[DFT-r2SCAN] BiBa4Se2 (space group I41/amd), Y_Ba defect, 1 in 16: ΔE_sub = 1.25 eV
[revTPSS] Be2SrN2 (space group I4/mcm) (remark: doubtful: it includes the strain energy of another functional's geometry): formation energy = -1.07 eV atom⁻¹
[DFT-PBEsol] Al2MnGe(001) surface (space group Cmcm), 11.8 Å film: density of states within about 0.2 eV of the Fermi energy = 0.411 states/eV per atom, spin polarization near EF = -44.65 %, largest local magnetic moment (spin contribution) = 0.690 Bohr magnetons
[PET-MAD-S 1.6 (machine-learned potential)] Ru4Ir (space group R-3m), (10-11) surface, 4.6 Å film: surface energy = 2.93 J/m^2
[DFT-HSE06] Sc2PtNiZn4 (space group Amm2): cell volume per atom = 16.4 Å³ per atom
[HSE12s] RuY6Sb2(10-10) surface (space group P-62m), 14.1 Å film: vacuum work function = 2.95 eV
[DFT-PBEsol] AuAgCs2F6 (space group I4/mmm): Voigt–Reuss–Hill shear modulus = 12.45 GPa, E_Hill = 33.04 GPa, elastic modulus C11 = 56.04 GPa, elastic modulus C12 = 34.65 GPa, elastic modulus C13 = 16.13 GPa, elastic modulus C33 = 46.50 GPa
[PET-OMat-S (machine-learned potential)] AlCu2Ti (space group P63/mmc), Mn_Cu defect, 1 in 16: ΔE_sub = 0.22 eV
[WC] BiSF, O substituting for S in a sheet, 25% O (remark: doubtful): electron affinity (EA) = 5.28 eV
[MS1] ZrHf2Co6Si6 (space group Fmmm): density of states within about 0.4 eV of the Fermi energy = 0.416 states/eV per atom
[DFT-PBEsol] MnAgO2(100) surface (space group C2/m), 10.7 Å film (remark: not the ground state): ionisation energy = 4.58 eV
[DFT-HSE06] Al2Ga3Sb5(100) surface (space group C2), 9.7 Å film: ionisation energy = 5.13 eV